At the ωB97X-D3(BJ) level, the transition state of the gas-phase ligand exchange TaH2Br3 + AlH3 → TaH3Br2 + AlH2Br (singlet path, step 1 of 2) shows a modulus of the imaginary frequency ω‡ of 174 cm-1, a length of the additional Ta-Al bond between the two reactants of 2.84 Å, a Ta-Al Mayer bond order (extra bond between the reactants) of 0.38, a length of the additional H-Al bond between the two reactants of 1.86 Å, a H-Al Mayer bond order (extra bond between the reactants) of 0.26 and a Hirshfeld group charge Q of the atoms originating from the first reactant of 0.04 e.
At the ωB97X-D3(BJ) level, the AlH(CH3)2 + BBr3 → AlH(CH3)Br + BBr2CH3 TS (ligand exchange, gas phase) (on the singlet potential energy surface) shows a modulus of the imaginary frequency ω‡ of 292 cm-1 and a Hirshfeld group charge Q of the atoms originating from the first reactant of -0.13 e.